Calculated properties

crystal  space group  system  functional  result
CoNbO4  #12  T = 600 K  r2SCAN+U  cubic force at classical thermal amplitudes (% of harmonic) 18; % of heat-carrying phonon scattering from 4ph processes 6; coherence contribution to lattice thermal conductivity in percent 4
ZnSi64  #215  T = 600 K  DFT-r2SCAN  cubic force at classical thermal amplitudes (% of harmonic) 21; % of heat-carrying phonon scattering from 4ph processes 12